TaWGe2Si2 (space group P4/mmm), (110) surface, 11.6 Å film; SevenNet-l3i5 (machine-learned potential); γ_surf 1.24 J/m^2
CsYbS2 (space group R-3m), (11-20) surface, 5.9 Å film; HSE12s (remark: doubtful: it includes the strain energy of another functional's geometry); γ_surf 0.63 J/m^2
Ag2CdSiTe4 (space group I-42m), (100) slab, t_film = 9.4 Å; MS-PBEl (remark: doubtful: it includes the strain energy of another functional's geometry); γ_surf 0.39 J/m^2
LaYNi4Sn2 (space group P-6m2), (11-20) surface, 10.9 Å film; PBEsol; γ_surf 1.42 J/m^2
Ba2O (space group P4/nmm), (100) surface, 12.6 Å film; LDA (remark: doubtful: it includes the strain energy of another functional's geometry); γ_surf 0.34 J/m^2
Ba5Ca (space group P-62m), (10-10) slab, t_film = 6.4 Å; r2SCAN+SOC (remark: doubtful: the cells may differ in a second way, such as a distortion that only some of them made, so their differences needn't come from the stated change); γ_surf 0.34 J/m^2
Cs2MnBr6 (space group Fm-3m), (111) slab, t_film = 12.2 Å; HISS (remark: doubtful: it includes the strain energy of another functional's geometry); γ_surf 0.06 J/m^2
La3CoGa3Ge2 (space group P-62m), (10-10) slab, t_film = 18.6 Å; MACE-MPA-0 (machine-learned potential); γ_surf 0.76 J/m^2
ordered Hf0.8Zr0.2C (space group I4/m), (110) slab, t_film = 15.5 Å; HSE06 (remark: doubtful: it includes the strain energy of another functional's geometry); γ_surf 2.85 J/m^2
Ca2AgIn (space group Pmma), (001) slab, t_film = 10.5 Å; WC (remark: doubtful: it includes the strain energy of another functional's geometry); γ_surf 0.81 J/m^2
Co3PtNi2 (space group P3m1), (11-20) slab, t_film = 5.1 Å; EAM (force field); γ_surf 2.29 J/m^2
Fe2Co2Ge (space group R-3m), (0001) slab, t_film = 12.4 Å; r2SCAN; γ_surf 2.37 J/m^2
Y2Rh2Zn (space group Immm), (010) slab, t_film = 11.6 Å; PBEsol; γ_surf 1.63 J/m^2
BaPdSn3 (space group I4mm), (100) slab, t_film = 4.9 Å; PET-OMat-S (machine-learned potential); γ_surf 0.52 J/m^2
Ta8Ni (space group I4/mmm), (110) slab, t_film = 13.5 Å; WC (remark: doubtful: it includes the strain energy of another functional's geometry); γ_surf 2.97 J/m^2
Sc3SiSe2 (space group Immm), (001) surface, 11.5 Å film; r2SCAN; γ_surf 0.85 J/m^2
Hf2NiSi2 (space group P4/mbm), (100) slab, t_film = 6.1 Å; HISS (remark: doubtful: it includes the strain energy of another functional's geometry); γ_surf 2.20 J/m^2
SrAgCu2Sb2 (space group P-3m1), (10-10) slab, t_film = 11.4 Å; r2SCAN; γ_surf 0.75 J/m^2
Hf4PdCu (space group P4/mmm), (110) slab, t_film = 9.0 Å; r2SCAN+D3(BJ)-ATM; γ_surf 2.19 J/m^2
ThP2S6 (space group P42/m), (101) surface, 11.3 Å film; PBEsol; γ_surf 0.30 J/m^2
ordered In0.5Al0.5Bi (space group I-42d), (110) slab, t_film = 4.6 Å; PBEsol; γ_surf 0.35 J/m^2
Ca3Pd2As4 (space group C2/m), (110) surface, 8.1 Å film; r2SCAN+SOC; γ_surf 0.78 J/m^2
Cd3S2Te (space group Imm2), (010) surface, 19.3 Å film; PBEsol; γ_surf 0.43 J/m^2
Hg3SeTe2 (space group Imm2), (010) slab, t_film = 6.8 Å; LDA (remark: doubtful: it includes the strain energy of another functional's geometry); γ_surf 0.33 J/m^2
Rb2PdSSe (space group Imm2), (100) slab, t_film = 7.4 Å; mBEEF (remark: doubtful: it includes the strain energy of another functional's geometry); γ_surf 0.64 J/m^2
CoPt5 (space group Cmmm), (010) slab, t_film = 17.4 Å; r2SCAN+rVV10 (remark: doubtful: it includes the strain energy of another functional's geometry); γ_surf 2.33 J/m^2
ordered Zr0.5Ti0.5Si2 (space group Pmma), (100) slab, t_film = 3.6 Å; HSE06 (remark: doubtful: it includes the strain energy of another functional's geometry); γ_surf 1.73 J/m^2
EuRhSi3 (space group I4mm), (100) surface, 8.3 Å film; r2SCAN (remark: doubtful: it includes the strain energy of another functional's geometry); γ_surf 1.18 J/m^2
KInGe2O6 (space group C2/c), (001) surface, 8.2 Å film; LDA (remark: doubtful: it includes the strain energy of another functional's geometry); γ_surf 1.33 J/m^2
Mg3PdZn (space group C2/m), (110) surface, 8.7 Å film; r2SCAN+SOC (remark: doubtful: it includes the strain energy of another functional's geometry); γ_surf 0.93 J/m^2
Ti5Rh4Pt (space group P4/mmm), (110) slab, t_film = 8.2 Å; HSE06 (remark: doubtful: it includes the strain energy of another functional's geometry); γ_surf 2.05 J/m^2
Ag2CdI4 (space group I-42m), (101) surface, 22.7 Å film; r2SCAN+SOC (remark: doubtful: it includes the strain energy of another functional's geometry); γ_surf 0.10 J/m^2